| Compound | Space group | System | Theory | Remark | Result |
|---|---|---|---|---|---|
| Al at the Σ9 (111)/(-1-15)[1-10] asymmetric tilt grain boundary in fcc Cu | - | number of solute atoms per unit GB area = 1.0 nm⁻² | r2SCAN | this method missed its lab check; a lower structure may exist | most negative segregation energy among the sites, from the most stable site in bulk Cu (negative = attractive) -0.16 eV |
| β-Ga2O3 | C2/m | Hf on Ga's site next to interstitial H, charge 0, at a 6-fold site of Ga, Cs symmetry, local vibrational mode: the highest of 3 | RPBE at r2SCAN's lattice | - | harmonic frequency calculated in the 80-atom host supercell with one k-point 1533 cm-1 |